Calculated properties

formula, symmetry, system, theory, defect formation energy without geometry optimisation [eV], variation of the total magnetic moment [μB]
NbSiSb, "P4/nmm, No. 129", "neutral vacant silicon site (Va_Si), μ_Si at the Si-rich limit", r²SCAN, 2.71, 0.0
Ta₃N₅, "Cmcm, No. 63", "neutral vacant tantalum site (Va_Ta), 8f (0, 0.13, 0.56), under tantalum-rich growth conditions", r²SCAN, 14.20, 1